compound; symmetry; case; theory; remark; result
Ca1 Li1 Sb1; No. 216; -; HSE06 hybrid DFT; -; "calculated direct band gap 1.98 eV; ρ 3.78 g cm⁻³; signed distance to the hull of all other phases (positive above) 173 meV/atom"
Fe2TeSe3; Pm; -; r2SCAN meta-GGA; -; bulk modulus B0 115 GPa
Cu1 O2 Se2 Y2; No. 115; -; DFT (PBE); -; volume 18.3 Å³ per atom
Bi4 Pt1 Rh1; No. 8; -; r2SCAN meta-GGA; -; "ρ 12.04 g cm⁻³; signed distance to the hull of all other phases (positive above) 61 meV/atom; cohesive energy 3.56 eV atom⁻¹; D(EF) 0.50 per eV per atom"
As2 Mn1 Zn2; No. 59; transition: Néel; r²SCAN+rVV10 fit to orders, Monte Carlo; -; T_N (fit to magnetic configurations) 425 K
Fe1 H5 Zr2; No. 63; -; r2SCAN meta-GGA; -; net spin moment 0.00 Bohr magnetons per atom
Ag1 Cl6 Cs2 La1; No. 225; -; r²SCAN+rVV10; -; net spin moment 0.00 Bohr magnetons per atom
B5 Ir4; No. 12; -; DFT (PBE); -; "ρ 14.37 g cm⁻³; signed distance to the hull of all other phases (positive above) 50 meV/atom; cohesive energy 6.87 eV atom⁻¹; D(EF) 0.23 per eV per atom"
NaRu2As2; Pnma; -; DFT (PBEsol); -; "ρ 6.28 g cm⁻³; D(EF) 0.54 per eV per atom"
NaMg2PBr2; P-3m1; -; the Wannier-Mott model (on r²SCAN's masses and permittivity); by the Wannier-Mott model; calculated binding energy of the exciton associated with the optical gap 0.15 eV
Br5 F2 K1 Mo2; No. 5; -; r2SCAN meta-GGA; -; "largest atomic magnetic moment 1.66 μB; saturation magnetization 0.00 T; energy of the lowest non-ferromagnetic order relative to the ferromagnetic state -78 meV per magnetic atom"
Co2 Cs5 O7; No. 42; -; r²SCAN+U; -; "largest atomic magnetic moment 2.84 μB; saturation magnetization 0.00 T; energy of the lowest non-ferromagnetic order relative to the ferromagnetic state -255 meV per magnetic atom"
Cs3 F6 Ga1; No. 225; -; r²SCAN+rVV10; -; bulk modulus B0 40 GPa
Mn3 Se4 Tl2; No. 21; -; r²SCAN+rVV10; -; net spin moment 0.56 Bohr magnetons per atom
Ga3 Li3 S2 Se4; No. 5; -; DFT (PBE); -; E_f -0.95 eV atom⁻¹
Rh2UO6; P42/mnm; -; r2SCAN meta-GGA; -; "ρ 8.43 g cm⁻³; signed distance to the hull of all other phases (positive above) -44 meV/atom; cohesive energy 5.70 eV atom⁻¹"
double perovskite Ca3TeO6; -; -; diffusion Monte Carlo on cohesion (with LDA's fixed nodes); -; atomisation energy per atom calculated with diffusion QMC 4.94 eV atom⁻¹
Au1 Bi1 Sr2; No. 225; -; r2SCAN meta-GGA; -; net spin moment 0.00 Bohr magnetons per atom
Ca2Si; Fm-3m; -; diffusion Monte Carlo on cohesion (with LDA's fixed nodes, against r²SCAN+rVV10); -; DMC correction to the cohesive energy -0.38 eV atom⁻¹
NiFe4Ti3O12; P1; -; r²SCAN+U; -; "largest atomic magnetic moment 3.90 μB; saturation magnetization 0.56 T; energy of the lowest non-ferromagnetic order relative to the ferromagnetic state -62 meV per magnetic atom"
Cl1 Cr1 Cs4 P2; No. 87; -; r²SCAN+rVV10; -; E_f -0.85 eV atom⁻¹
Be2 Eu1 Ge2; No. 129; -; r2SCAN meta-GGA; -; bulk modulus B0 80 GPa
RhO(OH); Fdd2; -; r²SCAN+D4; -; volume 8.2 Å³ per atom
Cu2 Gd2 In1; No. 127; -; r2SCAN meta-GGA; -; "ρ 8.56 g cm⁻³; signed distance to the hull of all other phases (positive above) -22 meV/atom; cohesive energy 4.03 eV atom⁻¹; D(EF) 0.48 per eV per atom"